DFT results

formula	symmetry	case	functional	remark	result
non-crystalline Ga-Zn oxide of metal composition Ga:Zn = 5:1	-	O atom (bonded to 3 Ga at 1.86 to 2.09 Å), no defects, quench #8	r2SCAN with semicore states	such values missed their lab check; a learned potential made the glass	quadrupole coupling C_Q of ¹⁷O 4.80 MHz
Al1 N1	-	oxygen–zinc complex (O(N)–Zn(Al)), charge +1, spin 1/2, about Cs symmetry, nucleus: O with 3 Al at 1.88 to 1.91 Å and 1 Zn at 2.15 Å, part of the defect, 3.34 Å from the atom with the most spin	PBEsol on HSE06 geometries	-	isotropic ¹⁷O hyperfine coupling a 1.20 MHz; axial ¹⁷O hyperfine coupling b (A∥ = a + 2b) -0.64 MHz; quadrupole coupling eQVzz/h of ¹⁷O 0.70 MHz; net spin on the atom (in its Voronoi cell) 0.002 electrons
hexagonal Al1 C1 V2	P6_3/mmc	boron hopping between interstitial positions, fastest diffusion direction, in the (001) plane, p(B2H6) = p(H2) = 1 bar, assuming a dilute solution and no compound formation	PBEsol + harmonic transition-state theory on rescaled r2SCAN geometries and vibrations	not checked against measurements	log10 of the permeability in atoms/(m s) (100 °C) -5.7; log10 of the permeability in atoms/(m s) (400 °C) 9.0; log10 of the permeability in atoms/(m s) (800 °C) 16.0
amorphous phase of In-Ga-Zn-O with 4:1:1 cation stoichiometry	-	Ga atom (neighbours O at 1.82, 1.85, 1.88 and 1.90 Å; nearest metal Zn at 2.90 Å; 2.59 Å from the defect) at interstitial H (charge +1; as a hydroxyl; nearest metals Ga at 2.6 Å, In at 2.6 Å, In at 2.8 Å, In at 3.0 Å and In at 3.3 Å)	HSE06 ΔSCF on r2SCAN geometries	not checked against measurements; a learned potential made the glass; the structure isn't a minimum in HSE06; includes a lasting rearrangement of the glass; without the cell's charged background, about 0.2 eV higher per unit of positive charge	core-level Ga 2p binding-energy shift (relative to its element's mean in the defect-free film) 0.37 eV
short-circuited Ir(110)/Pca2_1-HfO2(001)/Ir(110) heterostructure	-	8 cation planes thick, fcc Ir strained to fit the film, abrupt single-domain model, polarization counted from cubic fluorite, polarized from bottom to top, with one O moved from the film's outermost layer into the electrode at the top interface, one per 79 Å², neutral cell, planes counted from the interface that the polarization points away from	r2SCAN+rVV10	not checked against measurements; an electrode reconstructed; the defect may be spread over several sites	density of states at the Fermi level in cation plane 7 0.0047 per eV per cation; density of states at the Fermi level in cation plane 8 0.096 per eV per cation
monoclinic HfO2	P21/c	Lu on Hf's site next to Ta on Hf's site, charge -1, spin 1/2, about C1 symmetry, nucleus: O with 3 Hf at 2.11 to 2.27 Å and 1 Ta at 2.20 Å, 2.2 Å from the atom with the most spin	r2SCAN on HSE06 geometries	-	net spin on the atom (in its Voronoi cell) 0.040 electrons
bare GaAs(110) following chlorine adsorption, 17.7 × 10¹⁴ cm⁻² Cl added	-	removal of one surface atom as AsCl3(g), 1.35 nm² supercell	rev-vdW-DF2//r2SCAN+rVV10	not checked against measurements; a rebuilt layer, which a real surface needn't reach; an upper bound	removal energy (at the easiest site found, with any ligands taken from the surface) 0.71 eV
SiH4 on PtSi(011) (axes b < a < c), Si termination, precovered with 6.3 Cl per nm²	-	supercell area of 1.58 nm²	rev-vdW-DF2	-	Si-H bond length within the adsorbate 1.49 Å
first intermediate in the aqueous cleavage of the In-O bond of In(OH)2(H2O)-OIn(OH)2(H2O) (a cluster model of In2O3) by NH2OH (by its O)	-	3 further explicit waters, etchant at 1 mol/L, a path on which the metal first binds the new group; at this point: with the bond whole and a new group other than water on the metal	ωB97M-V/SMD//B3LYP-D4	-	In-N Wiberg bond order (new bond) 0.30
gas-phase abstraction Co(Me-amd)2 + CH3 → Co(CH3NC(CH2)NCH3)(Me-amd) + CH4	-	Me-amd: N,N'-dimethylacetamidinate	transition-state theory with Eckart tunneling on PW6B95-D3(BJ)//ωB97X-D3(BJ)	not checked against measurements	log10 of the rate constant in cm³ molecule⁻¹ s⁻¹ (100 °C, high-pressure limit) -17.0; log10 of the rate constant in cm³ molecule⁻¹ s⁻¹ (200 °C, high-pressure limit) -16.3; log10 of the rate constant in cm³ molecule⁻¹ s⁻¹ (300 °C, high-pressure limit) -15.7; log10 of the rate constant in cm³ molecule⁻¹ s⁻¹ (400 °C, high-pressure limit) -15.2
(101)-oriented alpha-cristobalite SiO2 with a silanol number of 4.9 OH/nm2 (all single silanols)	-	reaction O-Si(OEt)3* + H2 → O-SiH(OEt)2* + EtOH (co-reactant's ligand exchange; following O-H* + Si(OEt)4 → O-Si(OEt)3* + EtOH; the grafted Si is bonded to one O of the surface), cell area 1.63 nm²	transition-state theory on HSE06-D3(BJ)//r2SCAN+rVV10 with a ωB97M-V cluster correction	r2SCAN+rVV10 missed its lab check on barriers	log10 of the rate of crossing the barrier in s⁻¹ (from the gas at 1 Torr, per free site, 100 °C) -25.8; log10 of the rate of crossing the barrier in s⁻¹ (from the gas at 1 Torr, per free site, 200 °C) -19.6; log10 of the rate of crossing the barrier in s⁻¹ (from the gas at 1 Torr, per free site, 300 °C) -15.5; log10 of the rate of crossing the barrier in s⁻¹ (from the gas at 1 Torr, per free site, 400 °C) -12.6
Ge	-	substitutional iridium dopant, in the q = -1 charge state	DFT (PBEsol)	rough, as its electronic state depends on the k-points	distance from Ir to Ge (the 4 nearest Ge) 2.35 Å
H2 adsorbed on Al-terminated Al3Ti(110) precovered with 21.4 H per nm²	-	1.4 nm² cell	rev-vdW-DF2	this method missed its lab check on clean surfaces	adsorption energy (negative if bound) -0.08 eV; change in adsorption energy from the clean surface (positive if weaker) -0.03 eV
cubic Co	Fm-3m	helium hopping between interstitial positions, ferromagnetic state, highest-energy saddle for three-dimensional migration, He–Co coordination number 6	RPBE	-	vibrational energy ħω of He in the fixed host (lower of two modes across the path) 43 meV; vibrational energy ħω of He in the fixed host (higher of two modes across the path) 50 meV
single Cl-for-O substitution in an amorphous InGaZnO4 model obtained by cooling at 3 K ps⁻¹	-	O site originally coordinated by three Ga atoms at 1.89, 1.89 and 1.92 Å	HSE06 hybrid DFT	a learned potential made the glass; not checked against measurements; one site in one model; includes a lasting rearrangement of the glass	Fermi level, counted upwards from the conduction band minimum, at which the ion takes two electrons and parts into a neutral O vacancy and a distant ion (charge +1) 0.88 eV
monoclinic ZrO2	P21/c	Ge on Zr's site next to Sr on Zr's site, charge -1, spin 1/2, about C1 symmetry, nucleus: O with 3 Zr at 2.05 to 2.18 Å, 2.72 Å from the atom with the most spin	r2SCAN on HSE06 geometries	this charge is never the stable one	net spin on the atom (in its Voronoi cell) 0.018 electrons